With r²SCAN+rVV10, we obtain for a surface O atom (bonded to Si, and to Si of the adsorbate; 0.1 Å above the adsorbate-free surface's top heavy atom) beside the adsorbed product of the step O-SiMe2(NMe2)* + H2O → O-SiMe(NMe2)(OH)* + CH4 (earlier: SiMe2(NMe2)2 binds at O-H and loses NMe2 as HNMe2) on α-cristobalite SiO2(101) surface with 4.9 single silanol groups per nm² (coverage = 0.61/nm2) (remark: the product may have lower forms) an O-Si bond distance of 1.60 angstrom and a length of the O-Si bond to the adsorbed species of 1.62 angstrom.
Calculations on an In atom (neighbours O at 2.16, 2.17, 2.19 and 2.28 Å; H at 1.76 Å; nearest metal Zn at 3.07 Å; 1.76 Å from the defect) at interstitial H (charge -1; as H on metal; nearest metals In at 1.8 Å, Zn at 2.1 Å, In at 2.8 Å, Ga at 3.1 Å and Zn at 3.3 Å) in amorphous InGaZnO4 (cooled at 270 K/ps) with HSE06 on r²SCAN geometries (remark: such values missed their lab check, which had only other elements; a learned potential made the glass; usually not the lowest form at this charge; includes a lasting rearrangement of the glass) yield a C_Q (e²qQ/h) of ¹¹⁵In of -370 MHz and a η_Q of 0.69.
With ωB97M-V/SMD//B3LYP-D4 with no outer waters and a literature proton hydration energy, we obtain for H⁺ release from aqueous [WO2(OH)(H2O)3]⁺ to form dissolved [WO2(OH)2(H2O)2] (remark: this method missed its lab check; the method's mean absolute error on like measurements is 4.1 log units) an acid dissociation exponent at 25 °C of -7.0 and a standard reaction Gibbs energy at 25 °C of -39.9 kJ mol⁻¹.
Calculations on randomly placed Nb vacancies in niobium trialuminide (I4/mmm) (D0₂₂-type, defect concentration 25% on the niobium sublattice, 6.2 per 100 sites overall, no phonons, direction-averaged) with LDA + Kubo-Greenwood on PBEsol geometries (remark: not checked against measurements; the true value may be far higher, owing to localization; may be somewhat high, as the method gives the perfect crystal a resistivity too; the host has few or slow carriers, so it may be off severalfold) yield a residual resistivity ρ_0 of 336 μΩ cm and a residual electrical resistivity normalized by defect concentration of 54 μΩ cm per % of sites.